{"formula": "AuHf4N3", "sg": "P63/mmc", "xc": "DFT-r2SCAN", "unscreened plasma energy of free electrons [eV]": 4.03, "least unscreened plasma energy over polarisations [eV]": 2.63, "lowest plasmon [eV]": 15.25, "plasmonic quality −ε1/ε2 at 633 nm": 0.64, "sunlight absorbed by an opaque piece [%]": 33, "daylight through a 10 nm film [%]": 30}